A neutral Zn monovacancy (site 1 of 3) in intermetallic ZrRh3Zn2 [P-3m1] (36-atom cell, from the pure elements) was studied in LDA (remark: doubtful: it includes the strain energy of another functional's geometry), where its energy of formation equals 3.09 eV. Within MACE-MPA-0 (machine-learned potential), the (110) surface of TiNbVIr [F-43m] (10.9 Å film) is found to have a surface energy per unit area of 2.27 J/m^2. The (100) surface of Hf2IrSi2 [Immm] (3.8 Å film) was studied in HSE06, where its work function Φ equals 4.30 eV. The (11-20) facet of intermetallic CaLaRh4In2 [P-6m2] (9.1 Å film) was studied in HSE06 (remark: doubtful: it includes the strain energy of another functional's geometry), where its surface energy per unit area equals 1.14 J/m^2.